stishovite (SiO₂) (P4₂/mnm, #136), (001) facet, 4.0 Å film / HSE06@PBE / ionisation energy 8.32 eV; vs measured: SiO2 (amorphous): ionisation energy = 9.4 eV
trigonal BaSr₂MgGe₂O₈ (P-3m1, #164), nitrogen-on-oxygen substitution (2-fold site), 1 in 16 / DFT-LDA / theoretical width of the largest electronic gap close to EF 2.601 eV / theoretical energy gap between occupied and unoccupied states 0.000 eV